{"compound": "NaLaZr₂O₆", "space_group": "Imm2, no. 44", "method": "AM05", "remark": "doubtful: it includes the strain energy of another functional's geometry", "energy relative to the I-42m structure [meV/atom]": -14.75}